Within DFT-r2SCAN, B-type thulium pyrosilicate is found to have an avg. Bader charge (Tm) of 2.29 e, an avg. Bader charge (Si) of 3.32 e and an avg. Bader charge (O) of -1.60 e.
Within r2SCAN+U, Ba2InO6W (I4/mmm, No. 139) is found to have an avg. Bader charge (Ba) of 1.59 e, an avg. Bader charge (In) of 2.01 e, an avg. Bader charge (W) of 2.85 e and an avg. Bader charge (O) of -1.34 e.
Within DFT-r2SCAN, TiGeAs (P4/nmm) is found to have an avg. Bader charge (Ti) of 1.42 e, an avg. Bader charge (Ge) of -0.50 e and an avg. Bader charge (As) of -0.92 e.
MgSr3Zn2 (P4/mmm, No. 123) was studied in DFT-r2SCAN, where its avg. Bader charge (Sr) equals 1.19 e, its avg. Bader charge (Mg) equals -0.91 e and its avg. Bader charge (Zn) equals -1.33 e.